Computed values

| compound | symmetry | case | theory | remark | result | experiment |
|---|---|---|---|---|---|---|
| tetragonal In1 Pt4 Sr2 Zn3 | P$\bar{4}$m2, tetragonal | neutral In-on-Sr antisite defect (In$_{\mathrm{Sr}}$), 30-atom cell | PBEsol | - | density of states within about 0.4 eV of the Fermi energy 0.348 states/eV per atom | - |
| La3MnGaS7 | P63 | Se substituting for S (site 1 of 3), 1 in 14 | r2SCAN | not the ground state | cell length a 10.29 Å; unit-cell parameter c 6.140 Å; average nearest-neighbor distance at the doped site 2.333 Å; change in cell volume per atom 1.301 % | - |
| ZrWMoN2 | Cc | - | PET-MAD-S 1.6 (machine-learned potential) | - | G$_{VRH}$ 118.3 GPa; isotropic Young's modulus in the Voigt–Reuss–Hill (VRH) scheme 309.6 GPa; Poisson's ratio (Voigt–Reuss–Hill average) 0.309; v$_L$ (polycrystal) 6.280 km/s; transverse elastic wave velocity in the polycrystal 3.303 km/s; θ$_D$^el 477.4 K | - |
| (010) orthorhombic Al4 Hf1 Ni2 Y1 surface | Amm2, orthorhombic | 10.1 Å film | r2SCAN+rVV10 | - | theoretical band gap 0.0 eV | - |
| (11$\bar{2}$0) trigonal As2 Ga3 In1 N2 surface | P3m1, trigonal | 5.4 Å film | HSE03 | doubtful: it includes the strain energy of another functional's geometry | surface formation energy 0.1 J/m^2 | - |
| Ca2VO3 | Immm | neutral V vacancy, 36-atom cell | PBEsol+U | - | net μ$_{spin}$ per cell 1 μB; max. atomic spin moment m$_s$ 2.655 μB | - |
| (001) tetragonal N2 Sc1 Y1 surface | I4$_1$/amd, tetragonal | 7.0 Å film | SevenNet-0 (machine-learned potential) | - | surface formation energy 1.1 J/m^2 | - |
| Sc3Rh2Al | P4/mmm | (110) surface, 6.8 Å film | PBEsol | - | work function φ 4.1 eV | - |
| hexagonal lithium cadmium borate | - | Ga at the Cd position (Ga$_{\mathrm{Cd}}$), 1 in 6 | HSE06 | - | theoretical widest gap in the density of states around E$_F$ 3.391 eV; theoretical electronic gap between occupied and empty levels 0.000 eV | - |
| tetragonal Ag3 Sc4 Zr1 | P4/mmm, tetragonal | neutral Ag monovacancy (V$_{\mathrm{Ag}}$) (14-fold site), 32-atom cell | HSEsol | - | density of states within about 0.4 eV of the Fermi energy 0.782 states/eV per atom | - |
| (010) orthorhombic Ag2 Te3 surface | Immm, orthorhombic | 4.3 Å film | r2SCAN+D3(BJ) | - | density of states within about 0.2 eV of the Fermi energy 0.452 states/eV per atom | - |
| Ir2 Sc4 Si1 | - | (0001)-oriented film, about 15 Å thick (on the ordered crystal's own axes), with Ti for the outermost Sc | MS-B86bl | doubtful | work function φ 3.0 eV | - |
| tetragonal Ag2 La1 Pd4 | I4/mmm, tetragonal | neutral La monovacancy (V$_{\mathrm{La}}$), 28-atom cell, from the pure elements | AM05 | doubtful: it includes the strain energy of another functional's geometry | E$_{form}$ 5.6 eV | - |
| trigonal S5 Se5 Sn4 Ti1 | P3m1, trigonal | P at the Se position (P$_{\mathrm{Se}}$) (site 3 of 5), 1 in 15 | r2SCAN+D3(BJ) | - | cell length a 3.691 Å; unit-cell parameter c 29.97 Å; avg. dopant–NN distance (3 neighbors) 2.589 Å; change in cell volume per atom -1.194 % | - |
| tetragonal Cu3 Ni1 | I4/mmm, tetragonal | - | HSE06 | - | density of states within about 0.4 eV of the Fermi energy 0.292 states/eV per atom | - |
| (11$\bar{2}$0) rhombohedral La1 Rb1 S2 surface | R$\bar{3}$m, rhombohedral | 4.3 Å film | r2SCAN+D4 | doubtful: it includes the strain energy of another functional's geometry | surface formation energy 0.6 J/m^2 | - |
| RuCo2PtAl4 | P4/mmm | - | r2SCAN | - | volume per atom 13 A^3/atom | - |
| orthorhombic Co1 Ta5 | Cmmm, orthorhombic | - | r2SCAN+rVV10 | - | density of states within about 0.2 eV of the Fermi energy 0.851 states/eV per atom | - |
| delafossite CuInO2 | R-3m | Na substituting for Cu, 1 in 13 | DD-r2SCANH | - | theoretical widest gap in the density of states around E$_F$ 2.357 eV; theoretical electronic gap between occupied and empty levels 2.357 eV | - |
| Ga2SSe2 | Cm | - | DD-r2SCANH | - | theoretical widest gap in the density of states around E$_F$ 1.799 eV; theoretical electronic gap between occupied and empty levels 1.799 eV | - |
| (110) tetragonal Fe1 Ti2 surface | I4/mmm, tetragonal | 10.4 Å film | HSE06 | - | density of states within about 0.2 eV of the Fermi energy 0.463 states/eV per atom | - |
| monoclinic C6 Ti5 Zr1 | C2/m, monoclinic | neutral Ti monovacancy (V$_{\mathrm{Ti}}$) (site 2 of 3), 36-atom cell | PBEsol | - | density of states within about 0.4 eV of the Fermi energy 0.253 states/eV per atom | - |
| (110) tetragonal Au1 C2 Na1 surface | P4/mmm, tetragonal | 10.5 Å film | r2SCAN+D3(BJ) | - | IP 5.6 eV | - |
| orthorhombic Au2 Mn1 | Pnma, orthorhombic | neutral Mn monovacancy (V$_{\mathrm{Mn}}$), 24-atom cell, Au-rich | PBEsol | - | E$_{form}$ 0.5 eV | - |
| (311) cubic Ir1 Sn2 surface | Fm$\bar{3}$m, cubic | 3.8 Å film | HSE06 | - | theoretical band gap 0.0 eV | bulk Ir1 Sn2 (Fm-3m): band gap 0 eV (a metal, no gap) |
| tetragonal Fe2 Si2 U1 | I4/mmm, tetragonal | - | PBEsol | - | cell length a 3.903 Å; unit-cell parameter c 9.152 Å; crystal density 9.666 g cm⁻³; average distance from each atom to its closest neighbor 2.393 Å; shortest interatomic distance 2.239 Å | a = 3.951, c = 9.53 Å (ThCr2Si2 type) |
| tetragonal Ir5 Ru4 V4 | I4/m, tetragonal | - | PBEsol | - | lowest zone-center optical phonon frequency (negative if imaginary) 78.35 cm⁻¹ | - |
| monoclinic Ag2 Hg1 S1 Se3 Si1 | Cm, monoclinic | Br at the S position (Br$_{\mathrm{S}}$), 1 in 4 | SCAN+rVV10 | - | theoretical widest gap in the density of states around E$_F$ 0.218 eV; theoretical electronic gap between occupied and empty levels 0.000 eV | - |
| Ba4Au2AsP | P2/m | neutral As vacancy, 32-atom cell | BEEF-vdW | doubtful: the moment doesn't fit the electron count, so bands are partly filled on this k-mesh | net μ$_{spin}$ per cell 0.703 μB; max. atomic spin moment m$_s$ 0.008 μB | - |
| Na2LiIrCl6 | R3 | neutral Cu interstitial, 40-atom cell | r2SCAN | doubtful | theoretical widest gap in the density of states around E$_F$ 1.697 eV | - |
| trigonal Hf1 P3 Y2 | P$\bar{3}$m1, trigonal | neutral Y monovacancy (V$_{\mathrm{Y}}$), 24-atom cell | OFR2 | - | density of states within about 0.4 eV of the Fermi energy 0.217 states/eV per atom | - |
| trigonal Co4 Ir1 Pt1 | P$\bar{3}$m1, trigonal | - | r2SCAN | - | bulk modulus B$_0$ 239 GPa | - |